Simulation summary

AlN, K-on-Al substitution, charge -2, atom: Al with 5 N at 1.92 to 2.19 Å, 4.6 Å from the defect | r2SCAN ΔSCF (remark: such values missed their lab check, which had only other elements) | Al 2p core-electron binding energy shift (ΔCEBE) relative to the pristine lattice: -0.60 eV | initial-state term of ΔE_B(Al 2p) (defective minus perfect crystal): -0.54 eV | screening contribution to the Al 2p binding-energy shift with respect to the pristine crystal: -0.06 eV